Formula & Case & Method & Remark & Result \\
\hline
Ge(111) with top-site H termination (one H per top Ge atom) and 4.8 Br per nm² substituted for H & 1.25 nm² cell & r²SCAN+rVV10 & from a provisional projection & Br-Ge ICOHP (avg.), added Br attached to 1 Ge -5.65 eV; ICOBI-derived mean bond order of Br–Ge bonds formed by added Br having 1 Ge in the first coordination shell 0.91 \\
the reaction Rh(EtCp)(chd)* + H* → Rh(chd)* + EtCpH* on Rh(211) & EtCpH: 1-ethylcyclopentadiene, chd: 1,3-cyclohexadiene & harmonic transition-state theory on rev-vdW-DF2 & this method missed its lab check on barriers; an adsorbate's ring lies on the surface, and has nearly left its metal; the path may rise further; only an estimate, as no saddle converged & log10 of the forward reaction rate per site in s⁻¹ at unit coverages and 200 °C -17.3; log10 of the forward reaction rate per site in s⁻¹ at unit coverages and 300 °C -11.9; log10 of the forward reaction rate per site in s⁻¹ at unit coverages and 400 °C -8.1 \\
m-Hf$_{0.5}$Zr$_{0.5}$O$_{2}$ in P21/c with Se replacing anions on 3.12% of anion sites & stress-free, one quasi-random Hf16Zr16O62Se2 cell & HSE06 on r²SCAN+rVV10 geometries & not checked against measurements & highest occupied level relative to that of the polar Pca2_1 phase, aligned at the anions -0.02 eV; CBM position referenced to the CBM of the polar Pca21 phase, using anion alignment -0.06 eV \\
SrHfO$_{3}$ (perovskite, 8 f.u.) with 1 La-for-Sr and 1 Na-for-Sr substitutions & lowest arrangement found, stress-free, space group Pm, pseudocubic axes a ≤ b ≤ c & LDA & the same calculation in PBEsol on the r2SCAN+rVV10 structure missed its lab check & optical dielectric constant ε$_{opt}$ (E ∥ a) 4.46; optical dielectric constant along the b axis 4.50; high-frequency dielectric constant along c 4.49 \\